Calculated properties

* RhPd2As6 (100) [P2_1/c, #14]: r2SCAN (remark: on (100), S next to Pd, H to As) energy barrier for H2S dissociation from the molecularly adsorbed state (r²SCAN) 0.31 eV, E_TS for H2S dissociation in r2SCAN -0.06 eV